At the PBEsol with a finer k-mesh on r²SCAN+rVV10 geometries level, a shorted FeCAP made of (111)-oriented Pca21 ZrO₂ and Ru(0001) electrodes (6 cation planes thick, hcp Ru strained to fit the film, abrupt single-domain model, polarization counted from cubic fluorite, with 1/2 F added for each outermost cation at its top interface, polarized away from the top interface) (remark: the same calculation in HSE06 missed its lab check) shows an electron barrier (interface that the polarization points away from) of 1.45 eV, an electron barrier (interface that the polarization points toward) of 1.62 eV, a hole barrier (interface that the polarization points away from) of 2.40 eV and a hole barrier (interface that the polarization points toward) of 2.23 eV.
At the rev-vdW-DF2 level, an ordered monolayer of the phosphonic acid C18H39O3P (R-PO(OH)2 → RPO3H* + ½ H2, R = octadecyl) on bare Rh(111) (4.6 molecules per nm², 2 per cell) shows a number of gauche bonds in the tails of 0 per cell, a mean number of bonds to the surface of 2 per molecule and a mean bond length from the molecule's O to the surface's Rh of 2.13 Å.
According to RPBE//r²SCAN+rVV10, the reaction AsH2C(CH3)3(g) + Cl* → AsHC(CH3)3* + HCl(g) (exchange with a surface group; the molecule's H atom bonds to the surface group's Cl atom, and the rest of the molecule stays on the surface) at a surface Ga atom on otherwise clean 2×4-reconstructed GaP(001) with mixed (heteronuclear) dimers (with H bound to one P next to the site, in a cell of 2.36 nm²) (remark: not checked against measurements; the barrier may be largely the molecule's release from another site) has an activation barrier (from the adsorbed state) of 1.04 eV, a transition-state energy (relative to the separated reactants) of 0.94 eV, a reverse barrier (from the adsorbed products) of 0.03 eV and an overall barrier (largest rise from any state to a later one, desorption included) of 1.16 eV.
According to r²SCAN+rVV10, polar orthorhombic (Pca21) HfO₂ with Al on 12.5% of the cation sites and W on 6.25% of the cation sites (σ = 0, single SQS configuration, Hf₂₆Al₄W₂O₆₄) has a density of 9.739 g/cm³ and an effective polar phonon frequency of 286 cm-1.
At the PW6B95-D3(BJ)//ωB97X-D3(BJ) level, the reactant complex of the gas-phase abstraction Ti(N(CH3)2)2Cl2 + Cl → Ti(CH3NCH2)(N(CH3)2)Cl2 + HCl (S = 1/2) (remark: not checked against measurements) shows an enthalpy at 298 K relative to the separated reactants of -164.2 kJ/mol.
At the PW6B95-D3(BJ)//ωB97X-D3(BJ) level, the product complex of the gas-phase abstraction Co(tmeda)Cl2 + NH2 → Co(CH3N(CH3)CH2CHN(CH3)CH3)Cl2 + NH3 (triplet; tmeda: tetramethylethylenediamine) (remark: not checked against measurements; spin-contaminated) shows an enthalpy at 298 K relative to the separated reactants of -132.9 kJ/mol.
According to HSE06 on r²SCAN geometries, an O atom (bonded to 2 In and 2 Zn; 3.78 Å from the defect) at interstitial H (charge -1; as a hydroxyl; nearest metals Zn at 2.4 Å, Zn at 2.5 Å, Ga at 2.9 Å, Ga at 3.2 Å and In at 3.3 Å) in a-In–Ga–Zn–O with cation ratio In:Ga:Zn = 3:1:2 (remark: such values missed their lab check; a learned potential made the glass; it may ionize in a larger cell; metals trap two of the electrons, and in HSE06 such forms are almost never as stable as charge +1; includes a lasting rearrangement of the glass) has a quadrupole coupling C_Q of ¹⁷O of -1.74 MHz.
At the PBEsol level, the band of the O-H stretch of weakly hydrogen-bonded OH bonded to Si (the 3rd highest in wavenumber of 3 such; one mode per cell) at the reacting site after the step O-H* + HfI4 → O-HfI3* + HI on α-cristobalite SiO2(101) with 4.9 single silanols per nm² (1.6 nm² cell) (remark: not checked against measurements; the product may have lower forms; rough, from few k-points) shows an infrared intensity (per cell, summed over both in-plane directions) of 890 km/mol.
According to B3LYP-D4/C-PCM, the second intermediate in the aqueous cleavage of the Ti-N bond of Ti(OOH)(OH)2-NHTi(OH)3 (a cluster model of titanium nitride in peroxide) by H2O2 (keeping its O-O bond) (3 further explicit waters, etchant at 1 mol/L, a path on which the metal first binds the new group; at this point: with the bond whole and a new group other than water on the metal) has a Ti-N distance (bond to the leaving group) of 2.206 Å.
At the ωB97M-V/SMD//B3LYP-D4 level, the second transition state in the aqueous cleavage of the Sn-O bond of Sn(CH3)(OH)2-OSn(OH)2CH3 (a cluster model of a tin-oxo resist) by F⁻ (3 further explicit waters, etchant at 1 mol/L, a path on which the metal first binds the new group; at this point: Sn-O breaks) shows a Sn-O Wiberg bond order (bond to the leaving group) of 0.12.
At the PBEsol ΔSCF on r²SCAN+rVV10 geometries level, an O atom (in C5H7O2; bonded to C, and to Al of the surface; one of 2 alike) of reacted acetylacetone (enol) (split into C5H7O2 (on Al) and H (on O)) on bare amorphous Al2O3 (coverage 0.90 per nm²) (remark: one small patch, and a learned potential made the glass; other products may be lower) shows a core-level O 1s binding energy (from the vacuum level of the adsorbate-free surface, calibrated to one measured line) of 538.26 eV and a core-level O 1s binding-energy shift (relative to the substrate's own line) of 1.37 eV.
At the r²SCAN on HSE06 geometries level, a Mg_Hf-W_Hf pair in baddeleyite-type hafnium dioxide (charge -1, spin 1/2, about C1 symmetry, nucleus: O with 1 W at 1.93 Å and 2 Hf at 2.13 to 2.17 Å, 1.93 Å from the atom with the most spin) shows a quadrupole coupling eQVzz/h of ¹⁷O of -2.41 MHz and a net spin on the atom (in its Voronoi cell) of 0.034 electrons.
According to RPBE on rescaled rev-vdW-DF2 geometries, outward diffusion of F at the stepped Mo(321) surface (the most weakly bound atom of an adsorbed layer of 10.8 F atoms/nm² (6 per cell), with the others left on the surface, from its most stable site up to 2.15 Å deep to that on the surface) (remark: not checked against measurements; a lower route may have been missed) has an overall barrier (without zero-point energy) of 0.28 eV.
At the CCSD(T)//ωB97X-D3(BJ) level, the gas-phase formation of TiCl₄ and HF from TiCl₃F and HCl by protonolysis (remark: the same calculation in ωB97M-V missed its lab check on activation energies; its basis overbinds saddles with such heavy atoms, so the barrier is probably too low) shows an activation enthalpy at 298 K (from separated reactants, singlet path) of 55.4 kJ/mol.
At the r2SCAN level, a Ga atom (bonded to 4 O; 3.49 Å from the defect) at an O vacancy (charge +2; the missing O was bonded to 1 In and 2 Ga; nearest metals Ga at 1.9 Å, Ga at 2.1 Å, In at 2.1 Å, In at 3.3 Å and Ga at 3.5 Å) in amorphous In-Ga-Zn oxide (In:Ga:Zn = 3:2:1) (remark: not checked against measurements; a learned potential made the glass; includes a lasting rearrangement of the glass; without the cell's charged background, about 0.2 eV higher per unit of positive charge; with the core hole its sign may differ) shows an initial-state Ga 1s binding-energy shift (relative to its element's mean in the defect-free film) of 0.89 eV and an initial-state Ga 1s binding-energy shift (relative to the same atom without the defect) of 0.63 eV.
According to r2SCAN, an O atom (neighbours Ga at 1.86 Å (which has 4 O), Ga at 1.92 Å (4 O), In at 2.12 Å (5 O); 2.67 Å from the defect) at an O vacancy holding one H (charge +1; as H on metal; the missing O was bonded to 2 In, 1 Ga and 1 Zn; nearest metals In at 2.0 Å, Zn at 2.1 Å, In at 2.4 Å, Ga at 3.0 Å and Ga at 3.3 Å) in a-In–Ga–Zn–O with cation ratio In:Ga:Zn = 1:3:2 (remark: not checked against measurements; a learned potential made the glass; without the cell's charged background, about 0.2 eV higher per unit of positive charge; with the core hole its sign may differ) has an initial-state O 1s binding-energy shift (relative to its element's mean in the defect-free film) of 0.79 eV and an initial-state O 1s binding-energy shift (relative to the same atom without the defect) of 0.58 eV.
At the PBEsol ΔSCF on r²SCAN+rVV10 geometries level, a C atom (bonded to 3 H and N; one of 6 alike) of intact adsorbed SiH(NMe2)3 on bare anatase TiO2(101) (coverage 0.86 per nm²) (remark: not checked against measurements; at best metastable, as a reacted form is lower) shows a core-level C 1s binding-energy shift (relative to C bonded to 3 H and N in gaseous SiH(NMe2)3) of -0.33 eV.
At the PBEsol ΔSCF on HSE06 geometries level, a Si atom (bonded to 1 F at 1.62 Å, 1 O at 1.62 Å and 2 Si at 2.32 to 2.35 Å; bonded to the added F; 1.1 Å into the Si from the interface) at a regular Si-Si bond with added F (charge 0; spin moment 1 μB; 0.9 Å into the Si from the interface) in a stack of Si(001)–Si₄O₅N₂ interface (remark: atoms' shifts narrowly missed their lab check; one small model of the interface; a bond of the stack has broken; the frozen core made Si's shifts 12% too large in test molecules) shows an initial-state part of the Si 2p shift (relative to the mean line inside the Si without the defect) of 1.02 eV and a final-state (screening) part of the Si 2p shift (relative to the mean line inside the Si without the defect) of 0.68 eV.
According to PBEsol, a 4-atom Ni cluster on bare RuO2(110) (lowest form found, unreacted with the surface) (remark: the same calculation in r2SCAN+rVV10 missed its lab check; includes a change of the slab's own moment; rests on an intact structure that is metastable against reacting with the surface; the program warned about an electronic state; the slab's magnetism may be an artefact) has an energy to detach one atom as an isolated adatom of 1.14 eV.
According to LAK on r²SCAN geometries, an O atom (neighbours Ga at 1.82 Å (which has 3 O), Ga at 1.86 Å (4 O), Zn at 1.96 Å (4 O); 3.21 Å from the defect) at an O vacancy holding one H (charge 0; as H on metal; the missing O was bonded to 1 Ga and 2 Zn; nearest metals Zn at 1.8 Å, Zn at 2.1 Å, Zn at 2.7 Å, Ga at 2.7 Å and Zn at 2.8 Å) in amorphous Ga-Zn mixed oxide with a molar Ga-to-Zn ratio of 1:5 (remark: a learned potential made the glass; this form is never the stable one in HSE06) has a net s spin on the atom (in its PAW sphere) of 0.006 electrons and a net p spin on the atom (in its PAW sphere) of 0.077 electrons.
At the LDA level, a CuBiP₂Se₆ monolayer isostructural with monolayer CuInP₂S₆ (P up, relaxed from a polar starting geometry) (remark: not checked against measurements; another form is lower than the polar one) shows a lattice constant of 6.436 Å, a thickness between its outer atomic planes of 3.49 Å, an out-of-plane 2D polarization (positive upward) of 2.88 pC/m and an electrostatic potential step (vacuum above minus below) of 0.325 V.
At the r²SCAN with HSE06 band edges level, Pt_Hf in hafnium zirconate (HfZrO₄) (P1̄) (alloy with ordered site occupancies) (remark: spin-orbit coupling matters here, and is left out; less sure for a partly filled d or f shell; the host's gap may be too narrow) shows a transition level above valence band (+1/0) of 0.97 eV, a transition level below conduction band (+1/0) of 4.41 eV, a transition level above valence band (0/-2) of 2.94 eV, a transition level below conduction band (0/-2) of 2.44 eV, a transition level above valence band (-2/-4) of 4.54 eV and a transition level below conduction band (-2/-4) of 0.84 eV.
According to r²SCAN+rVV10, the etch step (*Ge)GeH3 → *GeH + GeH2(g) (GeH2 leaving) on Ge(111), with one H on each top Ge atom (1.25 nm² cell) (remark: the saddle covers only part of the step) has a Ge-H distance at the transition state (a bond that the reaction forms) of 1.85 Å, a Ge-H distance at the transition state (a bond that the reaction breaks) of 1.72 Å, a Ge-Ge distance at the transition state (a bond that the reaction breaks) of 2.53 Å and a lower bound on the transition state's imaginary frequency of 219 cm-1.
According to harmonic transition-state theory on rev-vdW-DF2, CHC* dissociation into C2* + H* on ScSi(010) (Sc/Si termination, c < a < b setting) (remark: this method missed its lab check on barriers) has a log10 of the forward rate constant in s⁻¹ (200 °C) of 5.2, a log10 of the forward rate constant in s⁻¹ (300 °C) of 6.5, a log10 of the forward rate constant in s⁻¹ (400 °C) of 7.5 and a log10 of the backward rate constant in s⁻¹ (300 °C, per site at unit coverages) of 4.3.
At the optB86b-vdW on r²SCAN geometries level, vacancy-mediated migration of Fe in zirconium(III) nitride (ZrN) (Fm3̄m) (substitutional on the N site, paired with V_N) (remark: the same calculation in r2SCAN missed its lab check) shows an activation energy of diffusion at a fixed vacancy concentration of 2.74 eV.
According to PBEsol on rescaled r²SCAN geometries, phosphorus trapped by the aluminum vacancy in Ru₂Al₃ (I4/mmm) (lowest-energy Al site) (remark: not checked against measurements) has a log10 of the vacancies per host atom needed to trap half of the P (100 °C) of -80.4, a log10 of the vacancies per host atom needed to trap half of the P (400 °C) of -44.9 and a log10 of the vacancies per host atom needed to trap half of the P (800 °C) of -28.5.
According to r²SCAN with a full core hole, an O atom (neighbours In at 2.03 Å (which has 5 O), In at 2.15 Å (6 O), In at 2.18 Å (6 O)) in amorphous In-Zn mixed oxide with a molar In-to-Zn ratio of 2:1 (defect-free, melt-quenched sample 5, broadened by 1 eV, energy scale aligned to the experimental peak of ZnO) (remark: not checked against measurements; a learned potential made the glass) has a peak cross-section of the O K-edge absorption (1st of 4 peaks) of 0.96 Mb, a peak cross-section of the O K-edge absorption (2nd of 4 peaks) of 0.71 Mb, a peak cross-section of the O K-edge absorption (3rd of 4 peaks) of 0.61 Mb and a peak cross-section of the O K-edge absorption (4th of 4 peaks) of 0.50 Mb.
According to r²SCAN ΔSCF, the O atom (of those within 4 Å) whose 1s level changes most at an O vacancy holding one H (charge -1; with two electrons trapped on metals) in amorphous In-Ga-Zn oxide (In:Ga:Zn = 2:1:2) (remark: not checked against measurements; a learned potential made the glass; without the cell's charged background, about 0.2 eV higher per unit of positive charge; most sites may ionize in a larger cell; some sites aren't minima in HSE06; some sites include a lasting rearrangement of the glass; most sites are probably less stable than at charge +1) has a core-level O 1s binding-energy shift (relative to its element's mean in the defect-free film, mean over 25 sites) of -0.14 eV, a core-level O 1s binding-energy shift (relative to its element's mean in the defect-free film, lowest of 25 sites) of -0.92 eV, a core-level O 1s binding-energy shift (relative to its element's mean in the defect-free film, highest of 25 sites) of 1.08 eV, a core-level O 1s binding-energy shift (relative to its element's mean in the defect-free film, mean over the 3 sites where it's bonded to 3 In and 1 Zn) of 0.41 eV, a core-level O 1s binding-energy shift (relative to its element's mean in the defect-free film, mean over the 3 sites where it's bonded to 1 In, 1 Ga and 1 Zn) of -0.27 eV and a core-level O 1s binding-energy shift (relative to its element's mean in the defect-free film, mean over the 3 sites where it's bonded to 1 In and 2 Zn) of -0.52 eV.
At the HSE06 level, Ta_Si in zinc-blende SiGe (an ordered alloy, charge -1, spin 1, about Td symmetry, nucleus: Ta with 4 Ge at 2.52 Å, part of the defect and with the most spin) shows a net spin on the atom (in its Voronoi cell) of 1.414 electrons, a net s spin on the atom (in its PAW sphere) of 0.248 electrons, a net p spin on the atom (in its PAW sphere) of -0.002 electrons, a net d spin on the atom (in its PAW sphere) of 1.076 electrons and a net f spin on the atom (in its PAW sphere) of -0.001 electrons.
According to ωB97M-V/SMD//B3LYP-D4, the aqueous-phase oxidation of SiF₃-Ge(SiH₃)₃ (a cluster representing SiGe) at the Si-Ge bond by the HO₂⁻ ion (1 M etchant, +3 explicit H2O, multi-step oxidation) (remark: this method missed its lab check; ωB97M-V's barriers for Ge and SiGe are far above those from measured etch rates) has a gas-phase electronic part of the Gibbs energy barrier at 25 °C of 21.0 kJ/mol, a continuum solvation part of the Gibbs energy barrier at 25 °C of 27.6 kJ/mol, a zero-point part of the Gibbs energy barrier at 25 °C of -6.7 kJ/mol, a thermal enthalpy part of the Gibbs energy barrier at 25 °C of 0.7 kJ/mol and an entropic (-TΔS) part of the Gibbs energy barrier at 25 °C of -2.9 kJ/mol.
According to PBEsol on r²SCAN geometries, migration of the Ta interstitial in tungsten monocarbide (WC) (P6̄m2) (remark: not checked against measurements) has an energy of the true interstitial above the lowest form, where it takes a host atom's site of 0.83 eV.
According to r²SCAN+rVV10 + harmonic transition-state theory on rescaled rev-vdW-DF2 geometries and vibrations, inward diffusion of C at the TiN(100) surface (1.4 C/nm², most stable surface site → most stable subsurface site within the top 2.15 Å) (remark: not checked against measurements; run without spin, though it may be magnetic) has a log10 of the rate constant in s⁻¹ (200 °C) of 6.6, a log10 of the rate constant in s⁻¹ (300 °C) of 7.7 and a log10 of the rate constant in s⁻¹ (400 °C) of 8.4.